DFT results

Compound  System  Functional  Remark  Result
(101)-oriented alpha-cristobalite SiO<sub>2</sub> with 4.9 Q3 Si-OH surface sites per nm²  band of the Si-O stretch of OH bonded to Hf and Si (one mode per cell) at the reacting site before the step O-HfCl3* + tBuOH → O-HfCl2(OtBu)* + HCl (earlier: HfCl4 binds at O-H and loses Cl as HCl), 1.6 nm² surface cell  PBEsol  not checked against measurements; less sure, as it couples to atoms that were held; rough, from few k-points  infrared intensity per cell, sum of the two in-plane polarizations 280 km/mol
β-Si3N4(0001) with 6.0 NH2 and 6.0 NH per nm²  band of the N-C stretch of CH2 bonded to C and N (mixed with the C-C stretch of CH3 bonded to C; rock of CH3 bonded to C; the lower in wavenumber of 2 such; one mode per cell) at the reacting site after the step N-H* + Hf(NEtMe)4 → N-Hf(NEtMe)3* + HNEtMe, 1.5 nm² cell  rev-vdW-DF2  not checked against measurements; the product may have lower forms  out-of-plane IR intensity per cell 0.5 km/mol
amorphous InGaZnO4 with 6.9 OH per nm²  band of the Si-H stretch of SiH3 bonded to O (the highest in wavenumber of 3 such; one mode per cell) at the reacting site before the step O-SiH3* + H2O → O-SiH2(OH)* + H2 (earlier: SiH3(NiPr2) binds at O-H and loses NiPr2 as HNiPr2), 1.2 nm² cell  PBEsol  not checked against measurements; one small patch, and a learned potential made the glass; rough, from few k-points  infrared intensity per cell, sum of the two in-plane polarizations 38 km/mol
silicon (100)-(2×1) surface with one NH<sub>2</sub> group and one hydrogen atom per dimer and the groups lined up on one side of the row  band of the scissor of NH2 bonded to Hf and Si (one mode per cell) at the reacting site after the step N-H* + Hf(NEtMe)4 → N-Hf(NEtMe)3* + HNEtMe, 1.2 nm² surface cell  r2SCAN+rVV10  not checked against measurements; the product may have lower forms  out-of-plane IR intensity per cell 1.7 km/mol
hydroxylated (-111)-oriented monoclinic HfO<sub>2</sub> surface with 2.3 × 10¹⁴ terminal and 2.3 × 10¹⁴ bridging OH per cm²  band of the Al-C stretch of CH3 bonded to Al (mixed with the skeletal bend at Al bonded to two C and two O; rock of CH3 bonded to Al; one mode per cell) at the reacting site after the step O-H* + AlMe3 → O-AlMe2* + CH4, 1.3 nm² surface cell  PBEsol  not checked against measurements; the product may have lower forms  out-of-plane IR intensity per cell 0.7 km/mol
Ru(0001), with a quarter layer of O in hcp hollows (2×2)  band of the rock of CH3 bonded to C (mixed with the twist of CH2 bonded to C and Zn; the 3rd highest in wavenumber of 4 such; 3 modes per cell) at the reacting site after the step ZnEt2 → ZnEt* + Et*, 1.0 nm² cell  PBEsol  not checked against measurements; the product may have lower forms  out-of-plane IR intensity per cell 2.8 km/mol
hydroxylated α-Al<sub>2</sub>O<sub>3</sub>(0001) surface with 15.3 bridging OH groups per nm²  band of the antisymmetric Hf-O stretch of O bonded to two Al and Hf (mixed with the bend of OH bonded to two Al; skeletal bend at Al bonded to six O; the lower in wavenumber of 2 such; one mode per cell) at the reacting site after the step O-H* + (O)2HfCl2* → (O)3HfCl* + HCl (earlier: HfCl4 binds at O-H and loses Cl as HCl, then the grafted group loses Cl as HCl to another O-H), 1.4 nm² surface cell  r2SCAN+rVV10  not checked against measurements; the product may have lower forms; less sure, as it couples to atoms that were held  out-of-plane IR intensity per cell 2.6 km/mol
H-terminated Ge(100)-(2×1) (one H per dimer atom)  band of the antisymmetric C-H stretch of CH3 bonded to C (2 modes per cell) at the reacting site after the step Ge-H* + Hf(NEtMe)4 → Ge-NEtMe* + HfH(NEtMe)3, 1.3 nm² surface cell  PBEsol  not checked against measurements; the product may have lower forms  out-of-plane IR intensity per cell 5.2 km/mol